Simulation summary

1. Ba2CuAu3P8 (C2): LDA (remark: doubtful: it includes the strain energy of another functional's geometry) excess enthalpy over a mechanical mixture of Fddd BaAu2P4 and Fddd BaCu2P4 2.447 meV atom⁻¹